{"formula": "a-As20Ge25S55", "xc": "HSE06", "remark": "a learned potential made the glass", "computed band gap (tail states excluded) [eV]": 2.58}
{"formula": "amorphous Ge16P15Se35Te34", "xc": "r2SCAN with HSE06's shift", "remark": "a learned potential made the glass", "RI at 1550 nm": 3.359}